Computed values

| Crystal | Space group | Case | Functional | Result |
|---|---|---|---|---|
| Mg8Au3Sn2(110) slab | Cmmm | 7.6 Å slab | N12-SX | WF 3.53 eV |
| ScB4 | P4/mbm | - | DFT (PBEsol) | density of states within about 0.4 eV of the Fermi energy 0.129 states/eV per atom |